| Crystal | Space group | Theory | Remark | Result |
|---|---|---|---|---|
| K4Pt2C4H | Cm | r²SCAN+rVV10 | the magnetic order is undecided | largest local moment 0.08 μ_B; saturation magnetisation μ_0M_s 0.04 T; Fermi-level spin polarization magnitude 12 % |
| Mg4Mn5Te3O18 | C2/c | r²SCAN+U | - | largest local moment 4.12 μ_B; saturation magnetisation μ_0M_s 0.00 T; energetic preference for ferromagnetism over the lowest-lying alternative ordering -15 meV per magnetic atom |
| Pb27TiSn8Te36 | No. 25 | r²SCAN+rVV10 | - | largest local moment 1.66 μ_B; saturation magnetisation μ_0M_s 0.01 T; energetic preference for ferromagnetism over the lowest-lying alternative ordering 5 meV per magnetic atom |
| InV2O6 | No. 12 | hybrid DFT (HSE06) | - | largest local moment 0.72 μ_B; saturation magnetisation μ_0M_s 0.00 T |